Calculated properties

r2SCAN+rVV10 gives an I atom (bonded to Ti, and to 3 Ir of the surface; one of 2 alike) of intact adsorbed TiI4 on Ir(111), with a quarter layer of O in fcc hollows (2×2) (coverage 0.98 per nm²) (remark: at best metastable, as a reacted form is lower; a bond of the surface opens) a bond length I-Ti of 2.79 Å, a shortest bond length I-Ir (to the surface) of 2.77 Å, a longest bond length I-Ir (to the surface) of 2.96 Å and a height above the adsorbate-free surface's top heavy atom of 1.1 Å.